First-principles data

structurally distorted (100)-oriented cubic TaN with a bare surface, intact adsorbed dicobalt hexacarbonyl tert-butylacetylene, at a coverage of 0.65/nm² by r²SCAN on r²SCAN+rVV10 geometries (remark: the thin slab distorts; the surface is metastable, as it has a lower form; a lower magnetic state wasn't used; partly dissociated, with a bond stretched by over 18%) → work function with the adsorbate present 4.27 eV